First-principles data

Formula & Symmetry & Case & Method & Result & experiment \\
\hline
BiZr$_{6}$Sb & No. 200 & Bi-site Cd ($\mathrm{Cd_{Bi}}$), 1 in 4 & HSE06 & density of states N(E) averaged over approximately E$_{F}$ ± 0.4 eV 1.000 states/eV per atom & - \\
AuSrSi & No. 194 & neutral Si vacancy ($\mathrm{V_{Si}}$), 24-atom cell & HSE06 & density of states N(E) averaged over approximately E$_{F}$ ± 0.4 eV 0.438 states/eV per atom & - \\
ZnRh$_{3}$ & No. 139 & Zn-site Hg ($\mathrm{Hg_{Zn}}$), 1 in 8 & PBEsol & density of states N(E) averaged over approximately E$_{F}$ ± 0.4 eV 0.909 states/eV per atom & - \\
CuSO4 & P-42c & neutral Ar interstitial, 24-atom cell & r2SCAN & density of states N(E) averaged over approximately E$_{F}$ ± 0.4 eV 0.162 states/eV per atom; near-E$_{F}$ spin polarization -31.23 %; M$_{tot}$ per cell 3.755 μ_B; largest on-site spin moment 0.673 μ_B & - \\
Al$_{2}$NiPd$_{3}$Zr$_{2}$ & No. 156 & neutral Al vacancy ($\mathrm{V_{Al}}$) (next to 3 Ni and 3 Pd), 32-atom cell & PBEsol & density of states N(E) averaged over approximately E$_{F}$ ± 0.4 eV 0.604 states/eV per atom & - \\
Bi$_{2}$MgEu & No. 69 & - & HSEsol & density of states N(E) averaged over approximately E$_{F}$ ± 0.4 eV 0.258 states/eV per atom; near-E$_{F}$ spin polarization 23.74 %; largest on-site spin moment 6.984 μ_B & - \\
Al$_{2}$AgTi & No. 123 & neutral Ti-on-Al antisite defect ($\mathrm{Ti_{Al}}$), 32-atom cell & HSE06 & density of states N(E) averaged over approximately E$_{F}$ ± 0.4 eV 0.381 states/eV per atom & - \\
PdHfSi & No. 11 & neutral Hf vacancy ($\mathrm{V_{Hf}}$) (next to 5 Hf, 5 Pd and 5 Si), 36-atom cell & PBEsol & density of states N(E) averaged over approximately E$_{F}$ ± 0.4 eV 0.339 states/eV per atom & - \\
RhCrTi$_{2}$ & No. 123 & - & PBEsol & density of states N(E) averaged over approximately E$_{F}$ ± 0.4 eV 0.803 states/eV per atom & - \\
ordered In$_{0.75}$Ga$_{0.25}$Sb & No. 5 & neutral Sb vacancy ($\mathrm{V_{Sb}}$) (site 2 of 2), 24-atom cell & vdW-DF-C09 & density of states N(E) averaged over approximately E$_{F}$ ± 0.4 eV 0.428 states/eV per atom & - \\
Pt$_{3}$Fe & No. 123 & - & r2SCAN & density of states N(E) averaged over approximately E$_{F}$ ± 0.4 eV 0.700 states/eV per atom; largest on-site spin moment 3.625 μ_B & Pt3Fe (Cu3Au type, Pm-3m): ordered moment = 3.3 μB (for Fe, atomically ordered, neutron diffraction) \\
Mn$_{12}$Th & No. 139 & - & PBEsol & density of states N(E) averaged over approximately E$_{F}$ ± 0.4 eV 1.422 states/eV per atom; near-E$_{F}$ spin polarization -4.30 %; largest on-site spin moment 1.066 μ_B & - \\
Co$_{2}$Ru$_{7}$Mo & No. 8 & neutral Ru vacancy ($\mathrm{V_{Ru}}$) (site 7 of 7), 30-atom cell & HISS & density of states N(E) averaged over approximately E$_{F}$ ± 0.4 eV 0.685 states/eV per atom & - \\
NbFeNi2 & I4/mmm & Ta substituting for Nb, 1 in 9 & r2SCAN+rVV10 & density of states N(E) averaged over approximately E$_{F}$ ± 0.4 eV 0.640 states/eV per atom; near-E$_{F}$ spin polarization -40.81 %; M$_{tot}$ per cell 19.94 μ_B; largest on-site spin moment 2.527 μ_B & - \\
BaSb$_{3}$ & No. 12 & Sb-site Sn ($\mathrm{Sn_{Sb}}$) (3-fold site), 1 in 24 & r2SCAN & density of states N(E) averaged over approximately E$_{F}$ ± 0.4 eV 0.155 states/eV per atom & - \\
Cd$_{2}$Sn$_{4}$Te$_{3}$S$_{3}$ & No. 38 & - & r2SCAN+SOC & density of states N(E) averaged over approximately E$_{F}$ ± 0.4 eV 0.136 states/eV per atom & - \\